DFT results

Within DFT (PBEsol), Nb₂TiC₂ in R3̄m is found to have a formation energy per atom of -0.7 eV atom⁻¹.